DFT results

Q: What does transition-state theory on rev-vdW-DF2//r²SCAN+rVV10 give for the etch step (*O)2SiF2 + HF(g) + HF(g) → (*O)SiF3 + *OH + HF(g) (HF breaking the Si-O back bond, with a second HF as the proton's relay) on amorphous SiO2 with an OH coverage of 4.1 nm⁻² (at a site where one Si atom starts bonded to F at 1.58, F at 1.58, O at 1.59, O at 1.61 Å, 1.45 nm² cell) (remark: r2SCAN+rVV10 missed its lab check on barriers; one patch of a glass that a learned potential made; one site of one small amorphous model; the reference surface relaxed to a lower form; the surface is metastable, as it has a lower form)?
A: The log10 of the rate coefficient in s⁻¹ for crossing the activation barrier from the adsorbed state, 25 °C is -1.6, the log10 of the rate coefficient in s⁻¹ for crossing the activation barrier from the adsorbed state, 250 °C is 3.8 and the log10 of the rate coefficient in s⁻¹ for crossing the activation barrier from the adsorbed state, 600 °C is 6.6.

Task: estimate the transition-state theory on rev-vdW-DF2//r²SCAN+rVV10 result for the reaction Cl* + H* → HCl(g) (recombinative desorption) at the two atoms of one dimer (Si-Cl and Si-H) on otherwise H-covered 2×1 Si(001) under an in-plane strain of −3.0% (2.22 nm² cell) (remark: r2SCAN+rVV10 missed its lab check on barriers; the products lie above the transition state; the saddle may be that of another motion).
Answer: lg(k/s⁻¹) at 400 °C -4.2, lg(k/s⁻¹) at 600 °C 0.2, lg(k/s⁻¹) at 800 °C 2.9 and lg(k/s⁻¹) at 1000 °C 4.8

Task: estimate the transition-state theory on HSE06-D3(BJ)//r²SCAN+rVV10 with a CCSD(T) cluster correction result for the reaction PH3(g) → PH2* + H* (dissociative adsorption; PH2 goes to the Si atom and H to the Ge atom) at two bonded surface atoms (bare Si and bare Ge) on H/Si(110) surface, H-covered everywhere but the reaction site (1.25 nm² cell) (remark: r2SCAN+rVV10 missed its lab check on barriers).
Answer: lg(k/s⁻¹), adsorbed state → TS, at 800 °C 8.8 and lg(k/s⁻¹), adsorbed state → TS, at 1000 °C 9.4